Simulation summary

At the HSE06 hybrid DFT level, the (100) facet of Y3Pd2 intermetallic [No. 127] (thickness t = 3.8 Å) shows a work function of 3.10 eV.
According to r2SCAN meta-GGA, the Se_As defect (next to 1 B) in Al4B2As3Sb3 [No. 8] (x_Se = 16.7%) has a lattice constant a of 17.26 Å, a lattice constant b of 3.994 Å, a lattice constant c of 8.037 Å, a mean distance from the doped site to its nearest neighbour of 2.266 Å and a change in volume per atom of 0.339 %.
According to MACE-MPA-0 (machine-learned potential), the (100) facet of Fe2PdNi intermetallic [No. 139] (thickness t = 3.6 Å) has a surface energy of 1.73 J/m2.
At the r²SCAN+D4 level, the Va_I⁰ defect (3-fold site) in tetragonal rubidium hexaiodotellurate (36 atoms per supercell) shows a net spin moment of the cell of 1 μB and a largest spin moment on one atom of 0.382 μB.
At the DFT (PBEsol) level, NbPtSi2 [P4/nmm] shows a volume of 15.0 Å³/atom.
At the HSE06 hybrid DFT level, the (11-20) surface of LaIrSbO6 [P312] (5.3 Å film) shows a largest spin moment on one atom of 0.430 μB.
At the HISS level, the (001) facet of zirconium nickel germanide ZrNiGe [No. 62] (thickness t = 7.3 Å) shows a work function of 3.40 eV.
According to rev-vdW-DF2, V substituting for Zr in ZrTeSe4 [P2/m] (1 in 4) has a net spin moment of the cell of 0.999 μB and a largest spin moment on one atom of 1.174 μB.